perovskite-type BaTiO₃/BaZrO₃ superlattice with (111) interfaces, 3 and 1 cation planes in turn, stress-free, space group P1, pseudocubic axes a ≤ b ≤ c, single domain at 0 K and fixed strain by PBEsol (remark: the same calculation in r2SCAN+rVV10 missed its lab check; functionals give different space groups; the cell is polar, so this may be a frozen ferroelectric's response) → orientationally averaged static dielectric constant 119, ε⊥(ω = 0) normal to the layers 107, static dielectric constant along a 168, static relative permittivity along the b axis 125, static permittivity εc 64.0
the reaction CH3CH2I* → CH2CH2I* + H* on Ru(0001) precovered with 4.9 I per nm², 1.02 nm² cell by rev-vdW-DF2 (remark: not checked against measurements; an adsorbed state may be short-lived) → ΔEr (each adsorbed species calculated separately) 0.49 eV
Ta(CH₃)(NH)Cl₂(ads) → Ta(CH₃)Cl₂(ads) + NH(ads) on ε-TaN(10-11) (N termination) by harmonic transition-state theory on optB88-vdW//rev-vdW-DF2 (remark: the same calculation in rev-vdW-DF2 missed its lab check on barriers; the saddle has no imaginary mode on a rigid slab; the barrier may be far too high, as the path may not begin at the reactant's lowest pose) → log10 k_fwd (s⁻¹) at 200 °C 3.8, log10 k_fwd (s⁻¹) at 300 °C 5.2, log10 k_fwd (s⁻¹) at 400 °C 6.2, common logarithm of the rate constant of the back reaction in s⁻¹ per site, at 300 °C and unit coverages 4.9
H_i close to the Si(001)–HfO₂ boundary, 0.6 Å into the amorphous HfO2 from interface 2, the lower (001) face of Si against HfO2, bonded to 1 O at charge +1, bonded to 1 Si at charge -1 by HISS (remark: one site in one model; a metastable level in HSE06; the same calculation in HSE06 missed its lab check) → trap energy ET − EV for the 0/-1 transition, referenced to the Si valence band 0.06 eV